B19 WIr(001) surface [Pmma, No. 51], 19.4 Å slab / PET-MAD-S 1.6 (machine-learned potential) / surface formation energy: 2.8 J/m2
HfNbC2 [R-3m], (11-20) surface, 8.0 Å film / DFT-PBE / electronic density of states near the Fermi level (within about 0.2 eV): 0.285 states/eV per atom
Hf4N3 [I4/mmm], (100) surface, 11.3 Å film / PET-OMat-S (machine-learned potential) / surface formation energy: 1.6 J/m2
CdSnS<sub>2</sub> [R3m, No. 160], freestanding sheet, layer count 2 / PBE+D3 / CBM effective mass: 0.46 m_0
Cd<sub>2</sub>SSe(11-20) surface [R3m, No. 160], 6.4 Å slab / DFT-HSE06 / calculated VBM–CBM gap: 2.5 eV
beta-BeO / DFT-HSE06 / calculated largest energy gap near the Fermi level: 9.127 eV / calculated energy gap between occupied and unoccupied states: 9.127 eV [measured: BeO (P63mc): band gap = 10.5 eV]
ZrTaC<sub>2</sub>(110) surface [P4/mmm, No. 123], 9.2 Å slab / DFT-PBE / surface formation energy: 1.4 J/m2
NbW<sub>2</sub> [Fmmm, No. 69] / MACE-MPA-0 (machine-learned potential) / formation energy per atom: -0.1 eV/atom
Sn<sub>2</sub>SSe<sub>2</sub>Te [Pm, No. 6], freestanding sheet, 1L / rev-vdW-DF2 / electronic density of states near the Fermi level (within about 0.2 eV): 0.212 states/eV per atom
Ga<sub>5</sub>PAs<sub>4</sub>(11-20) surface [R3m, No. 160], 8.1 Å slab / r2SCAN+D3(BJ)-ATM (remark: doubtful: it includes the strain energy of another functional's geometry) / surface formation energy: 0.8 J/m2
Ru<sub>4</sub>GeSi<sub>3</sub> [R3, No. 146], Mn<sub>Ru</sub> center (next to 1 Ge, 6 Ru and 6 Si), with 12.5% manganese / DFT-PBE (remark: doubtful: the moment doesn't fit the electron count, so bands are partly filled on this k-mesh) / total spin moment m<sub>s</sub> of the cell: 3.415 Bohr magnetons / largest atomic spin magnetic moment: 2.822 Bohr magnetons
Al3PAs2 [I-4m2], (100) surface, 9.9 Å film / DFT-r2SCAN (remark: doubtful: it includes the strain energy of another functional's geometry) / surface formation energy: 0.9 J/m2
wurtzite SnC [P63mc], neutral Sn interstitial, 36-atom cell, C-rich / DFT-r2SCAN (remark: doubtful: it includes the strain energy of another functional's geometry) / formation enthalpy: 7.6 eV
W3NbSe2Te6 [Pm] / PBE+D3(BJ) / lattice parameter a: 6.278 Å / b lattice parameter: 3.441 Å / c-axis lattice parameter: 13.25 Å / crystallographic density D<sub>x</sub>: 9.133 g/cm³ / average nearest-neighbour interatomic distance: 2.683 Å / cell angle beta (conventional cell): 95.16 degrees
WSSe [P-3m1] / DFT-r2SCAN / directionally averaged hole effective mass (harmonic mean): 0.707 m_0
TiCrN<sub>2</sub> [P4/mmm, No. 123] / DFT-PBE / electronic density of states near the Fermi level (within about 0.2 eV): 0.310 states/eV per atom / mean Fermi velocity ⟨v<sub>F</sub>⟩: 5.824 10⁵ m/s / spin polarization near E<sub>F</sub>: -18.58 % / largest atomic spin magnetic moment: 2.538 Bohr magnetons